1. clean Ir(111) surface, surface Ir atom (bonded to 9 Ir, and to 2 C of the adsorbate; 0.3 Å above the adsorbate-free surface's top heavy atom; one of 2 alike) beside the adsorbed product of the step C5H5* → C5H4* + H* (earlier: Cp is adsorbed alone), at a coverage of 0.98/nm²: RPBE ΔSCF on r2SCAN+rVV10 geometries (remark: its lab check passed, but had no case like this; the product may have lower forms) Ir 4f7/2 binding energy (referenced to the Fermi level, calibrated to one measured line) 60.44 eV, ΔBE(Ir 4f7/2) vs. the substrate peak -0.37 eV